Calculated properties

- a-HfO₂ with a surface OH coverage of 6.7 per nm², tetrakis(dimethylamido)hafnium adsorbed on a full inhibitor layer of butyl(dimethylamino)dimethylsilane (bound by SiMe2(nBu)(NMe2) + H* → SiC6H15* + C2H7N; 2.5 per nm²), less one molecule per cell,, 1.19 nm² cell, gas at 10 Pa: transition-state theory on r2SCAN+rVV10 (remark: not checked against measurements; one patch of a glass that a learned potential made; with estimated vibrations) log10 of the equilibrium fractional coverage by the intact molecule, ignoring reactions (250 °C) -13.6